Calculated properties

We ran r2SCAN meta-GGA on Ca6InGaO2 in Fm-3m and found that its volume is 22.3 Å³/atom.
When tetragonal Cd5OS4 in I-4m2 is calculated with OFR2, the volume is 22.9 Å³/atom.
When CrB-type YGe is calculated with SG4, the volume is 22.0 Å³/atom.
When AlB2As3 in I-4m2 (at 5 GPa) is calculated with r2SCAN meta-GGA, the volume is 15.9 Å³/atom.
We ran AM05 on K2Sb2STe2Se in P1 and found that its volume is 36.7 Å³/atom.
When tetragonal NaGaS2 in I4/mcm is calculated with PET-OMat-S (machine-learned potential), the volume is 22.5 Å³/atom.
When trigonal Sn2TeS6 in P-31m is calculated with PBEsol+D3(BJ), the volume is 21.7 Å³/atom.
When InAlPSb in Pmm2 (at 6 GPa) is calculated with PET-OMat-S (machine-learned potential), the volume is 25.5 Å³/atom.
We ran r2SCAN meta-GGA on monoclinic copper germanium sulfide and found that its volume is 18.3 Å³/atom.
We ran vdW-DF-C09 on tetragonal Ba2ScO3F in P4/nmm (-2.4% uniaxial strain along [001]) and found that its volume is 16.3 Å³/atom.
We ran r2SCAN meta-GGA on triclinic TiGe3N4O2 in P1 and found that its volume is 14.6 Å³/atom.
We ran rSCAN on tetragonal Nb2PtNi in P4/mmm and found that its volume is 15.1 Å³/atom.
We ran r2SCAN meta-GGA on orthorhombic YScInN3 in Imm2 and found that its volume is 13.0 Å³/atom.
We ran r2SCAN meta-GGA on chalcopyrite Ga2AsP and found that its volume is 21.4 Å³/atom.
When monoclinic Ag2Ga2SeTe3 in C2 is calculated with r2SCAN meta-GGA, the volume is 29.2 Å³/atom.
We ran DFT (PBEsol) on V2Fe3Al in P4/mmm and found that its volume is 11.3 Å³/atom.